## Hf2CSe in P63/mmc, neutral Hf vacancy, pure-element reservoirs, 32-atom supercell
r2SCAN+SOC results
remark: doubtful: it includes the strain energy of another functional's geometry
energy of formation: 3.57 eV

## Sr6IrRhC6P4N2 in Pm
rev-vdW-DF2 results
remark: doubtful: the gap is so narrow that the bands may be inverted
harmonic average of the effective mass of holes over crystal directions: 0.636 m_e

## Ca3Pd2Ag in P4/mmm, (110) slab, d_slab = 10.0 Å
HISS results
calculated energy gap: 0.00 eV

## ZrTa5C6 in Cmmm
r²SCAN results
D(E) averaged from about 0.4 eV below to about 0.4 eV above EF: 0.288 states/eV per atom

## Y3Co2Sn3 in C2/m, (010) surface, 6.5 Å film
AM05 results
remark: doubtful: it includes the strain energy of another functional's geometry
γ_surf: 1.63 J m⁻²

## LaAl in Cmcm, Cd substitutional on Al (4-fold site), with 12.5% cadmium
HSE results
D(E) averaged from about 0.4 eV below to about 0.4 eV above EF: 0.477 states/eV per atom

## alpha-gallium(II) bromide in Pnna, (001) slab, d_slab = 10.0 Å
SevenNet-0 (machine-learned potential) results
γ_surf: 0.00 J m⁻²

## Ta2Sn in I4/mmm, (100) slab, d_slab = 8.8 Å
r²SCAN results
nearest-neighbor distance averaged over all atoms: 2.798 Å
extent of the slab's atomic coordinates along the surface normal: 7.388 Å
minimum distance between any two atoms: 2.702 Å